Calculated properties

compound & symmetry & system & theory & remark & result \\
\hline
Ni2AuZn & I4/mmm & -2.25% biaxial strain in the (001) plane & DFT (PBEsol) & - & ⟨vF⟩ 3.081 10⁵ m/s; energy relative to the unstrained structure 4.757 meV per atom; avg. in-plane stress (+ = tension) -2.790 GPa \\
L12 Cu3Au & Pm-3m & - & DFT (r2SCAN) & doubtful & ⟨vF⟩ 8.810 10⁵ m/s \\
Cu3Au-type PtCu₃ & - & +3% uniaxial strain parallel to [110] & r²SCAN-L & doubtful & ⟨vF⟩ 5.708 10⁵ m/s \\
EuNi & Cmcm & - & optPBE-vdW & - & ⟨vF⟩ 0.450 10⁵ m/s; degree of spin polarisation around EF 93.21 %; largest on-site spin moment 6.554 μB \\
Ir₃Au & I4/mmm & - & DFT (r2SCAN) & doubtful & ⟨vF⟩ 4.006 10⁵ m/s \\
simple cubic tin & - & - & DFT (PBEsol) & doubtful & ⟨vF⟩ 13.37 10⁵ m/s; elastic constant C11 134.0 GPa; elastic constant C12 14.15 GPa \\
lanthanum bismuthide (LaBi) & P4/mmm & P = 6 GPa & DFT (LDA) & doubtful & ⟨vF⟩ 3.732 10⁵ m/s \\
mercury telluride (HgTe) & P6₃/mmc & - & hybrid DFT (HSE06) & doubtful & ⟨vF⟩ 3.088 10⁵ m/s \\
GaSnBi2 & Fm-3m & - & DFT (PBEsol) & doubtful & ⟨vF⟩ 9.812 10⁵ m/s \\
silicon (Si) & R3̄m & - & rev-vdW-DF2 & doubtful & ⟨vF⟩ 14.68 10⁵ m/s \\
CdTa₂Mo & P4/mmm & in the CdZr₂Mo lattice & MS-B86bl & doubtful & ⟨vF⟩ 2.515 10⁵ m/s \\
BaLa₂Ir & R3̄m & -0.5% (0001) biaxial strain & hybrid DFT (HSE06) & doubtful & ⟨vF⟩ 3.542 10⁵ m/s \\